## H-terminated Ge(110) (one H per top Ge atom) with 2.2 HCl per nm² adsorbed, reaction HCl(g) → HCl(surface, split or whole), surface unit cell of 1.36 nm²
(RPA+rSE)@PBEsol//r²SCAN+rVV10 results
remark: r2SCAN+rVV10 missed its lab check on metals; a rebuilt layer, which a real surface needn't reach
integral reaction energy at this coverage, averaged from zero coverage: -0.37 eV

## non-crystalline As₂Se₃, reaction As-As + H2 → As-H + H-As of one molecule with one As-As bond, lowest value found among bonds of this type
r²SCAN+rVV10 results
remark: barely checked against measurements; a learned potential made the glass; probably about 0.2 eV too low, to judge by coupled cluster on molecules
transition-state energy relative to the gas-phase molecule and pristine glass: 1.77 eV

## hexagonal La₂O₃, defect pair of a Ge-on-La substitution and an O interstitial, charge +2, spin 1/2, about C1 symmetry, nucleus: O with 4 La at 2.35 to 2.41 Å and 1 O at 2.57 Å, 2.57 Å from the atom with the most spin
r²SCAN on HSE06 geometries results
local spin population from Voronoi analysis: 0.057 electrons

## adsorbate-free Ir(111) surface, ordered monolayer of the thiol C11H24S (R-SH → RS* + ½ H2, R = undecyl), 2-molecule cell, 4.49 molecules/nm²
r²SCAN+rVV10 on rev-vdW-DF2 geometries results
remark: not checked against measurements; a thicker slab probably binds a little more strongly
reaction energy per molecule relative to the uncoated surface and gas-phase molecules (negative = favorable): -2.75 eV

## pristine monoclinic ZrO₂(1̄11), C atom (bonded to 3 H and In, and to Zr of the surface) of intact adsorbed InMe3, surface coverage 0.75 nm⁻²
HSE06 ΔSCF on r²SCAN+rVV10 geometries results
remark: not checked against measurements
C 1s core-electron binding energy shift (ΔCEBE) from C attached to 3 H and one In in gaseous Me3In: -0.95 eV

## monoclinic (P21/c) Hf0.5Zr0.5O2 with Y on 12.5% of the cation sites and F on 6.25% of the anion sites, stress-free, one quasi-random Hf14Zr14Y4O60F4 cell
hybrid DFT (HSE06) results
one third of the trace of the static dielectric tensor at fixed strain: 17.4
ε_min^S (static, smallest principal value): 15.1
ε_2^S (static, ε_1^S ≤ ε_2^S ≤ ε_3^S, principal values): 18.0
largest principal static dielectric constant at fixed strain: 19.0

## lone O atom on free-standing graphene with a 90°-rotated C-C bond (Stone-Wales defect)
r²SCAN+rVV10 results
remark: bonds of the sheet break open; only between two bound sites, not for getting free
zero-point correction to the barrier for crossing the sheet from where the species lands: 0.00 eV

## TaC [Fm3̄m, cubic], unsupported (111) film with a thickness of 1.93 nm, made, 15-layer slab, Ta-terminated on both sides
DFT (r2SCAN) results
electronic density of states at the Fermi energy, N(E_F): 0.369 states/(eV atom)